3C-SiC crystal (F-43m) with 1.5×10²¹ manganese atoms per cubic centimeter incorporated on 3.12% of its carbon sites, periodic array of neutral dopants, at the undoped r2SCAN lattice, site symmetry m, no spin-orbit coupling by HSE06 on r²SCAN geometries (remark: not checked against measurements; another form is close in energy, and other methods may prefer it) -> computed mean energy of the second-lowest majority-spin impurity band in the gap (above the valence band edge) 0.83 eV, computed bottom of the second-lowest majority-spin impurity band in the gap (above the valence band edge) 0.76 eV, computed top of the second-lowest majority-spin impurity band in the gap (above the valence band edge) 0.93 eV, filling of the second-lowest majority-spin impurity band in the gap 100 %, share on Mn of the second-lowest majority-spin impurity band in the gap 69 %, share on Mn's neighbors of the second-lowest majority-spin impurity band in the gap 5 %